Simulation summary

Calculations on neutral antisite S on the Te sublattice (site 3 of 5) in MgCd$_{5}$STe$_{5}$ (space group P3m1) (supercell size: 36 atoms) with M06-HF yield a calculated largest eigenvalue gap in the neighborhood of the Fermi level of 6.222 eV and a calculated occupied-unoccupied gap of 6.222 eV.

With HSE06, we obtain for CoNi$_{2}$Au$_{6}$Ga$_{6}$ (space group R3) a near-Fermi-level density of states (DOS, window half-width ≈ 0.4 eV) of 0.351 states/eV per atom.

With PBEsol, we obtain for a neutral vacancy on the Al sublattice (next to 6 Al and 6 Nb) in Nb$_{3}$WAl$_{2}$C$_{2}$ (space group P3m1) (supercell size: 32 atoms) a near-Fermi-level density of states (DOS, window half-width ≈ 0.4 eV) of 0.466 states/eV per atom.

With PBEsol, we obtain for EuTiO$_{3}$Cl (space group C2/m) a minimum nearest-neighbour distance of 1.838 Å.

With r2SCAN, we obtain for a neutral S vacancy (next to 4 Cd) in MgCd3S3Se (space group Cm) (48-atom cell) a mean outward NN displacement Δr around the defect of -0.299 Å and a largest atomic shift in the host crystal of 0.636 Å.

With PBEsol, we obtain for a Cl-for-Te substitution in ScTeS (space group Cmcm) (1 in every 12 substituted) an energy of substitution of -1.42 eV.

Calculations on Hf3TiN (space group Amm2) with r2SCAN yield a near-Fermi-level density of states (DOS, window half-width ≈ 0.4 eV) of 0.631 states/eV per atom.

Calculations on the (10$\bar{1}$0) surface plane of Ru$_{5}$Ni (space group R32) (slab thickness = 8.0 Å) with HSE06 (remark: doubtful: it includes the strain energy of another functional's geometry) yield a surface energy per unit area of 3.41 J m⁻².

With r2SCAN, we obtain for a neutral Ni vacancy in MgHfNi4 (space group F-43m) (24-atom cell) a near-Fermi-level density of states (DOS, window half-width ≈ 0.4 eV) of 0.737 states/eV per atom.

Calculations on Cu substituting for Mo in A15 Mo3Sn (space group Pm-3n) (1 in 24) with vdW-DF2 yield an energy of substitution of 1.02 eV.

Calculations on the (100) surface plane of ordered InAs$_{0.8}$Sb$_{0.2}$ (space group Imm2) (slab thickness = 4.4 Å) with HISS+SOC yield a calculated minimum direct band gap of 2.208 eV.

Calculations on the (100) surface of Ru2Rh3Pt4 (space group C2/m) (10.9 Å film) with HSEsol yield a near-Fermi-level density of states (DOS, window half-width ≈ 0.2 eV) of 0.975 states/eV per atom.

With DD-RSH-CAM, we obtain for TlLaCu$_{2}$Cl$_{6}$ (space group R$\bar{3}$) (remark: doubtful: the result may have an error that comes from the set-up or the analysis) an E$_{onset}$ (α = 10 μm⁻¹) of 6.928 eV.

With HSEsol, we obtain for Rh$_{3}$Mg$_{2}$In (space group P4/mmm) a volume of 14.9 A^3/atom.

Calculations on WPd$_{5}$Cu$_{4}$ (space group P4/mmm) with HISS yield a calculated E$_{gap}$ of 0.00 eV.

With vdW-DF2, we obtain for the (010) surface plane of MgHf$_{5}$N$_{6}$ (space group C2/m) (slab thickness = 14.2 Å) (remark: doubtful: it includes the strain energy of another functional's geometry) a surface energy per unit area of 2.62 J m⁻².

With HSE06, we obtain for the (100) surface of EuAu2Ge2 (space group I4/mmm) (4.4 Å film) (remark: doubtful: it includes the strain energy of another functional's geometry) a surface energy per unit area of 0.82 J m⁻².

Calculations on the (110) surface of TmVO4 (space group I41/amd) (5.0 Å film) with PBEsol+SOC yield a largest single-site spin moment (m$_{max}$) of 1.624 Bohr magnetons and a largest single-atom μ$_{orb}$ (magnitude) of 2.791 Bohr magnetons.

Calculations on the (010) surface of Sr2Ga2Al (space group C2/m) (4.6 Å film) with r2SCAN (remark: doubtful) yield a near-Fermi-level density of states (DOS, window half-width ≈ 0.2 eV) of 0.387 states/eV per atom.

Calculations on Ir$_{2}$Sb$_{2}$SeS (space group P2$_{1}$) with revTPSS (remark: doubtful) yield a harmonic average of the effective mass of holes over crystal directions of 0.403 m_0.

With HSE06, we obtain for Mg$_{3}$TaIr$_{4}$ (space group P4/mmm) a near-Fermi-level density of states (DOS, window half-width ≈ 0.4 eV) of 0.189 states/eV per atom.

Calculations on the (100) surface plane of AlSiP$_{3}$ (space group Pnma) (slab thickness = 8.8 Å) with HSE06 yield a mean distance to the closest neighbouring atom of 2.247 Å, a height difference between the highest and lowest nuclei in the film of 7.608 Å and a minimum nearest-neighbour distance of 2.157 Å.

With r2SCAN+rVV10, we obtain for Fe substituting for Zn in MgCdZnSe3 (space group Imm2) (1 in 5) a calculated largest eigenvalue gap in the neighborhood of the Fermi level of 0.940 eV and a calculated occupied-unoccupied gap of 0.940 eV.

With PBEsol, we obtain for Sc$_{3}$NO$_{3}$ (space group P2$_{1}$/m) a ΔE$_{f}$ of -3.11 eV per atom.

With r2SCAN+SOC, we obtain for a neutral vacancy on the Ca sublattice in Ca$_{2}$PtAl$_{3}$ (space group P6$_{3}$/mmc) (supercell size: 36 atoms, reference: pure elements) (remark: doubtful: it includes the strain energy of another functional's geometry) a formation energy E$_{f}$ of 2.02 eV.

Calculations on the (100) surface of TiRuO3 (space group P21/m) (10.4 Å film) with SOGGA (remark: doubtful: it includes the strain energy of another functional's geometry) yield a surface energy per unit area of 1.26 J m⁻².

With r2SCAN, we obtain for GdPdCd (space group P$\bar{6}$2m) a near-Fermi-level density of states (DOS, window half-width ≈ 0.4 eV) of 0.618 states/eV per atom, a spin polarisation in the vicinity of the Fermi level of 8.64 % and a largest single-site spin moment (m$_{max}$) of 6.913 Bohr magnetons.

With PET-OMat-S (machine-learned potential), we obtain for the (11$\bar{2}$0) surface plane of Y$_{3}$Sb$_{2}$Te (space group P$\bar{3}$m1) (slab thickness = 8.6 Å) a surface energy per unit area of 0.90 J m⁻².

Calculations on a neutral Y-on-Ba antisite in Ba2YAg3Bi4 (space group P-4m2) (30-atom cell, from the pure elements) with rev-vdW-DF2 (remark: doubtful: it includes the strain energy of another functional's geometry) yield a formation energy E$_{f}$ of 1.76 eV.

Calculations on a Si-for-As substitution in LiSeAsS (space group Cm) (12.5% Si-doped) with HSE06 yield a calculated occupied-unoccupied gap of 0.000 eV.

With HSEsol, we obtain for the (110) surface plane of TiVAl$_{2}$ (space group P4/mmm) (slab thickness = 7.7 Å) a calculated E$_{gap}$ of 0.00 eV.

Calculations on ScNbFeSiGe (space group Cm) with r2SCAN yield a ΔE$_{f}$ of -0.51 eV per atom.